DFT results

compound & case & theory & remark & result \\
\hline
amorphous InGaZnO4 of low density (5.24 g/cm³) & O atom (bonded to 2 In and 2 Zn at 2.09 to 2.18 Å), defect-free, quenched sample 4 & HSE06 on r²SCAN geometries & such values missed their lab check; a learned potential made the glass & oxygen-17 quadrupolar coupling C_Q 3.75 MHz \\
Mo(NMe2)4 adsorbed on amorphous SiO2 with 4.1 F per nm² & coverage 0.69 per nm², reacted: 1 of its N on 1 Si, its Mo on 2 O, inserted into a surface bond, and in the surface 1 Si-O bond opened & ωB97M-V//r²SCAN+rVV10 & not checked against measurements; one small patch, and a learned potential made the glass; the surface is metastable, as it has a lower form; other products may be lower & reaction energy for chemisorption from the gas, with reaction at the surface (negative = exothermic) -1.07 eV \\